First-principles data

Q: What does RPA@PBEsol give for Mn2VSi (space group F-43m) (remark: doubtful: it includes the strain energy of another functional's geometry)?
A: The formation energy referenced to the Fm-3m phases of Mn3Si and V3Si is 132.3 meV per atom.